{"formula": "junction between AlAs and GaP0.125As0.875 on GaAs0.875Sb0.125(001)", "xc": "HSE06+SOC", "CBO (GaP0.125As0.875 − AlAs) [eV]": -0.0997, "VBO (AlAs − GaP0.125As0.875) [eV]": -0.576, "computed band gap E_g of AlAs [eV]": 1.93, "computed band gap E_g of GaP0.125As0.875 [eV]": 1.25}
{"formula": "junction between Ga0.5In0.5P and In0.3125Al0.125Ga0.5625As0.625P0.375 on GaAs(001)", "xc": "HSE06+SOC", "CBO (In0.3125Al0.125Ga0.5625As0.625P0.375 − Ga0.5In0.5P) [eV]": -0.116, "VBO (Ga0.5In0.5P − In0.3125Al0.125Ga0.5625As0.625P0.375) [eV]": -0.322, "computed band gap E_g of Ga0.5In0.5P [eV]": 1.94, "computed band gap E_g of In0.3125Al0.125Ga0.5625As0.625P0.375 [eV]": 1.50}
{"formula": "junction between β-Ga1.75In0.25O3 and β-In0.5Al0.5GaO3 on β-Ga2O3(010)", "xc": "a dielectric-dependent hybrid+SOC", "CBO (β-In0.5Al0.5GaO3 − β-Ga1.75In0.25O3) [eV]": 0.102, "computed band gap E_g of β-Ga1.75In0.25O3 [eV]": 4.85, "computed band gap E_g of β-In0.5Al0.5GaO3 [eV]": 4.69}
{"formula": "junction between In0.25Al0.125Ga0.625As and Al0.4375Ga0.5625As0.75Sb0.25 on GaAs(001)", "xc": "HSE06+SOC", "CBO (Al0.4375Ga0.5625As0.75Sb0.25 − In0.25Al0.125Ga0.625As) [eV]": 0.449, "VBO (In0.25Al0.125Ga0.625As − Al0.4375Ga0.5625As0.75Sb0.25) [eV]": -0.152, "computed band gap E_g of In0.25Al0.125Ga0.625As [eV]": 1.16, "computed band gap E_g of Al0.4375Ga0.5625As0.75Sb0.25 [eV]": 1.45}
{"formula": "junction between Ge and Si0.28125Ge0.6875Sn0.03125 on Ge(001)", "xc": "HSE06+SOC", "CBO (Si0.28125Ge0.6875Sn0.03125 − Ge) [eV]": -0.0668, "VBO (Ge − Si0.28125Ge0.6875Sn0.03125) [eV]": 0.154, "computed band gap E_g of Ge [eV]": 0.716, "computed band gap E_g of Si0.28125Ge0.6875Sn0.03125 [eV]": 0.803}
{"formula": "junction between β-Ga1.25Al0.75O3 and β-AlGa0.5In0.5O3 on β-Ga1.25Al0.75O3(010)", "xc": "a dielectric-dependent hybrid+SOC", "CBO (β-AlGa0.5In0.5O3 − β-Ga1.25Al0.75O3) [eV]": -0.892, "computed band gap E_g of β-Ga1.25Al0.75O3 [eV]": 5.97, "computed band gap E_g of β-AlGa0.5In0.5O3 [eV]": 5.19}
{"formula": "junction between GaP0.8125As0.1875 and Al0.25Ga0.75As0.8125P0.1875 on GaAs(001)", "xc": "HSE06+SOC", "CBO (Al0.25Ga0.75As0.8125P0.1875 − GaP0.8125As0.1875) [eV]": 0.153, "VBO (GaP0.8125As0.1875 − Al0.25Ga0.75As0.8125P0.1875) [eV]": -0.0195, "computed band gap E_g of GaP0.8125As0.1875 [eV]": 1.63, "computed band gap E_g of Al0.25Ga0.75As0.8125P0.1875 [eV]": 1.77}
{"formula": "junction between ZnSe and Hg0.625Cd0.3125Mg0.0625S on ZnSe(001)", "xc": "HSE06+SOC", "CBO (Hg0.625Cd0.3125Mg0.0625S − ZnSe) [eV]": -1.44, "VBO (ZnSe − Hg0.625Cd0.3125Mg0.0625S) [eV]": 0.0792, "computed band gap E_g of ZnSe [eV]": 2.32, "computed band gap E_g of Hg0.625Cd0.3125Mg0.0625S [eV]": 0.963}
{"formula": "junction between In0.75Al0.0625Ga0.1875As and In0.6875Ga0.3125As0.875Sb0.125 on In0.875Al0.125As(001)", "xc": "HSE06+SOC", "CBO (In0.6875Ga0.3125As0.875Sb0.125 − In0.75Al0.0625Ga0.1875As) [eV]": -0.0410, "VBO (In0.75Al0.0625Ga0.1875As − In0.6875Ga0.3125As0.875Sb0.125) [eV]": -0.160, "computed band gap E_g of In0.75Al0.0625Ga0.1875As [eV]": 0.436, "computed band gap E_g of In0.6875Ga0.3125As0.875Sb0.125 [eV]": 0.235}
{"formula": "In0.5625Ga0.4375As/InAs0.25P0.75 on InP(001)", "xc": "HSE06+SOC", "CBO (InAs0.25P0.75 − In0.5625Ga0.4375As) [eV]": 0.211, "VBO (In0.5625Ga0.4375As − InAs0.25P0.75) [eV]": 0.281, "computed band gap E_g of In0.5625Ga0.4375As [eV]": 0.601, "computed band gap E_g of InAs0.25P0.75 [eV]": 1.09}
{"formula": "junction between In0.625Al0.0625Ga0.3125As0.8125P0.1875 and InP on InP(001)", "xc": "HSE06+SOC", "CBO (InP − In0.625Al0.0625Ga0.3125As0.8125P0.1875) [eV]": 0.228, "VBO (In0.625Al0.0625Ga0.3125As0.8125P0.1875 − InP) [eV]": 0.344, "computed band gap E_g of In0.625Al0.0625Ga0.3125As0.8125P0.1875 [eV]": 0.813, "computed band gap E_g of InP [eV]": 1.38}
{"formula": "AgNbO3/NaNbO3 on KSbO3(001)", "xc": "a dielectric-dependent hybrid+SOC", "remark": "this method failed a lab check: barrier for electrons", "CBO (NaNbO3 − AgNbO3) [eV]": 0.290}
{"formula": "junction between CdSe and Cd0.8125Zn0.1875Se on Zn0.125Cd0.875Se(001)", "xc": "HSE06+SOC", "CBO (Cd0.8125Zn0.1875Se − CdSe) [eV]": 0.0798, "VBO (CdSe − Cd0.8125Zn0.1875Se) [eV]": 0.0240, "computed band gap E_g of CdSe [eV]": 1.37, "computed band gap E_g of Cd0.8125Zn0.1875Se [eV]": 1.48}
{"formula": "junction between Ge0.15625Si0.84375 and Sn0.03125Si0.96875 on Si(110)", "xc": "HSE06+SOC", "CBO (Sn0.03125Si0.96875 − Ge0.15625Si0.84375) [eV]": -0.0683, "VBO (Ge0.15625Si0.84375 − Sn0.03125Si0.96875) [eV]": 0.0227, "computed band gap E_g of Ge0.15625Si0.84375 [eV]": 0.993, "computed band gap E_g of Sn0.03125Si0.96875 [eV]": 0.948}
{"formula": "junction between GaSb and Ga0.9375In0.0625Sb on GaSb(001)", "xc": "HSE06+SOC", "CBO (Ga0.9375In0.0625Sb − GaSb) [eV]": -0.0691, "VBO (GaSb − Ga0.9375In0.0625Sb) [eV]": -0.0208, "computed band gap E_g of GaSb [eV]": 0.589, "computed band gap E_g of Ga0.9375In0.0625Sb [eV]": 0.499}
{"formula": "In0.4375Al0.5625As/InAs on InP(001)", "xc": "HSE06+SOC", "CBO (InAs − In0.4375Al0.5625As) [eV]": -0.781, "VBO (In0.4375Al0.5625As − InAs) [eV]": -0.429, "computed band gap E_g of In0.4375Al0.5625As [eV]": 1.53, "computed band gap E_g of InAs [eV]": 0.319}
{"formula": "junction between Al0.125In0.875P and Ga0.0625In0.9375P on InP(001)", "xc": "HSE06+SOC", "CBO (Ga0.0625In0.9375P − Al0.125In0.875P) [eV]": -0.170, "VBO (Al0.125In0.875P − Ga0.0625In0.9375P) [eV]": -0.0379, "computed band gap E_g of Al0.125In0.875P [eV]": 1.57, "computed band gap E_g of Ga0.0625In0.9375P [eV]": 1.36}
{"formula": "junction between InSb0.625As0.375 and Al0.4375In0.5625Sb on InSb0.625As0.375(001)", "xc": "HSE06+SOC", "remark": "a layer has next to no gap", "CBO (Al0.4375In0.5625Sb − InSb0.625As0.375) [eV]": 0.875, "VBO (InSb0.625As0.375 − Al0.4375In0.5625Sb) [eV]": 0.0377, "computed band gap E_g of InSb0.625As0.375 [eV]": -0.0267, "computed band gap E_g of Al0.4375In0.5625Sb [eV]": 0.886}
{"formula": "AlAs0.5625Sb0.4375/AlSb on AlAs0.3125Sb0.6875(001)", "xc": "HSE06+SOC", "CBO (AlSb − AlAs0.5625Sb0.4375) [eV]": 0.264, "VBO (AlAs0.5625Sb0.4375 − AlSb) [eV]": -0.367, "computed band gap E_g of AlAs0.5625Sb0.4375 [eV]": 1.40, "computed band gap E_g of AlSb [eV]": 1.29}
{"formula": "junction between Ga0.5625Al0.4375P and GaP on GaP(001)", "xc": "HSE06+SOC", "CBO (GaP − Ga0.5625Al0.4375P) [eV]": 0.256, "VBO (Ga0.5625Al0.4375P − GaP) [eV]": -0.254, "computed band gap E_g of Ga0.5625Al0.4375P [eV]": 2.22, "computed band gap E_g of GaP [eV]": 2.22}
{"formula": "junction between Cd0.4375Zn0.5625Se and Zn0.4375Cd0.1875Mg0.375S0.375Se0.625 on Zn0.625Cd0.375Se(001)", "xc": "HSE06+SOC", "CBO (Zn0.4375Cd0.1875Mg0.375S0.375Se0.625 − Cd0.4375Zn0.5625Se) [eV]": 0.413, "VBO (Cd0.4375Zn0.5625Se − Zn0.4375Cd0.1875Mg0.375S0.375Se0.625) [eV]": 0.453, "computed band gap E_g of Cd0.4375Zn0.5625Se [eV]": 1.80, "computed band gap E_g of Zn0.4375Cd0.1875Mg0.375S0.375Se0.625 [eV]": 2.66}
{"formula": "junction between β-Al0.5In0.25Ga1.25O3 and β-Ga1.75Al0.25O3 on β-AlIn0.5Ga0.5O3(−201)", "xc": "a dielectric-dependent hybrid+SOC", "CBO (β-Ga1.75Al0.25O3 − β-Al0.5In0.25Ga1.25O3) [eV]": -0.146, "computed band gap E_g of β-Al0.5In0.25Ga1.25O3 [eV]": 5.06, "computed band gap E_g of β-Ga1.75Al0.25O3 [eV]": 5.03}
{"formula": "junction between Al0.75Ga0.25As0.875P0.125 and In0.1875Al0.8125As0.3125P0.6875 on GaAs0.3125P0.6875(001)", "xc": "HSE06+SOC", "CBO (In0.1875Al0.8125As0.3125P0.6875 − Al0.75Ga0.25As0.875P0.125) [eV]": -0.131, "VBO (Al0.75Ga0.25As0.875P0.125 − In0.1875Al0.8125As0.3125P0.6875) [eV]": 0.315, "computed band gap E_g of Al0.75Ga0.25As0.875P0.125 [eV]": 1.76, "computed band gap E_g of In0.1875Al0.8125As0.3125P0.6875 [eV]": 1.94}
{"formula": "junction between β-Ga2O3 and β-Ga1.75Al0.25O3 on β-AlIn0.25Ga0.75O3(001)", "xc": "a dielectric-dependent hybrid+SOC", "CBO (β-Ga1.75Al0.25O3 − β-Ga2O3) [eV]": 0.181, "computed band gap E_g of β-Ga2O3 [eV]": 5.10, "computed band gap E_g of β-Ga1.75Al0.25O3 [eV]": 5.30}